Simulation summary

When α-In2Se3-structured In2S3 bilayer, back to back with the fourfold sides outermost, AbBcA BaCcB → AbBcA CbAaC sliding (at +2% biaxial strain, sites lettered from the bottom, anions in capitals) is calculated with r2SCAN+rVV10 (remark: not checked against measurements), the 2D elastic constant C11 of one layer is 76.2 N/m and the 2D elastic constant C12 of one layer is 30.0 N/m.